First-principles data

| formula | symmetry | system | method | workfunction [eV] |
|---|---|---|---|---|
| In3Zr5 | - | (110) thin film, about 8 Å thick ({101} on the underlying tetragonal axes), with Sn for the outermost In | DFT-PBEsol | 4.10 |
| AuYSi | P-6m2 | (11-20)-oriented surface, 4.3 Å film | DFT (LDA) | 4.20 |
| CrB-type VB | - | (100)-oriented surface, 9.0 Å film | hybrid DFT (HSE06) | 3.97 |
| NbTa2P3 | - | (10-10) thin film, about 10 Å thick ({11-20} on the underlying hexagonal axes) | DFT (r2SCAN) | 4.08 |